First-principles data

Compound; Symmetry; System; Theory; Remark; Result
CaCl₂I₂Rb₂ (100) surface; I4/mmm; 13.3 Å thick film; DFT-PBEsol; -; computed minimum direct band gap 3.785 eV
C₂NiTi₄; Cmcm; manganese-on-nickel substitution, 1/6 substitution; DFT (LDA); doubtful: it includes the strain energy of another functional's geometry; ΔE_sub 0.95 eV
AgB₂Ba₂S₆; C2/m; -; DFT-PBEsol; -; "R(589 nm) 14.86 %; RI at 589 nm 2.233; k at 589 nm 0.197; RI at 193 nm 2.187; k at 193 nm 1.610"
Cu2CdGeSe2S2; Fmm2; -; DFT-HSE06; doubtful: it includes the strain energy of another functional's geometry; ΔE_mix vs. I4̄2m Cu₂CdGeSe₄ and I4̄2m Cu₂CdGeS₄ 7.593 meV/atom
ordered AlP₀.₅As₀.₅ (110) surface; I4̄2d; 7.9 Å thick film; DFT-HSE06; -; "mean nearest-neighbour (NN) spacing 2.360 angstrom; separation of the film's two opposite outermost atomic planes 6.401 angstrom; shortest nearest-neighbor distance 2.317 angstrom"
ordered Sn₀.₄Si₀.₂Ge₀.₄; Cm; phosphorus-on-germanium substitution (next to 1 Ge, 1 Si and 2 Sn), 25% P-doped; DFT-r2SCAN; -; "a 21.53 angstrom; b-axis lattice constant 4.406 angstrom; unit-cell parameter c 5.773 angstrom; mean distance between the dopant and its 4 nearest neighbours 2.474 angstrom; per-atom volume change ΔV/V0 -1.246 %"
RbScHgBr6; P312; (11-20) surface, 7.1 Å film; DFT-HSE06; -; computed band gap 3.89 eV
Mg₂Pd (101) surface; I4/mcm; 8.4 Å thick film; DFT-r2SCAN; -; work function 3.82 eV